Computed values

Formula & Symmetry & System & Theory & Remark & Energy of substitution [eV] \\
\hline
Cu2ZnSnS4 & Pmn21 & Bi substituting for S (site 3 of 3), 1 in 16 & SOGGA & doubtful: it includes the strain energy of another functional's geometry & 2.47 \\
Sc4Co3Zn & P4/mmm & Cu substituting for Zn, 1 in 4 & r²SCAN+rVV10 & doubtful: it includes the strain energy of another functional's geometry & 0.33 \\